short-circuited Mo(110)/Pca2_1-ZrO₂(001)/Mo(110) heterostructure, 8 cation planes thick, bcc Mo strained to fit the film, abrupt single-domain model, polarization counted from cubic fluorite, with 1 O removed for each outermost cation at its top interface / TASK on r2SCAN+rVV10 geometries (remark: not checked against measurements) / average electron barrier of the two contacts, poled up minus poled down -0.54 eV
FE Hf₀.₅Zr₀.₅O₂(001) (Pca2_1) between Si-terminated CoSi₂(001) plates with no voltage across them, 8 cation planes thick, ordered alloy, fluorite-type CoSi2 strained to fit the film, abrupt single-domain model, polarization counted from cubic fluorite, with 1/2 H added for each outermost cation at its top interface / r2SCAN+rVV10 (remark: not checked against measurements; the electrode is strained by up to 5.1%) / average electron barrier of the two contacts, poled up minus poled down -0.23 eV / energy per unit area for upward polarization relative to downward 0.55 J/m2 / top-electrode voltage at which both polarization states are equally stable (to first order) -0.52 V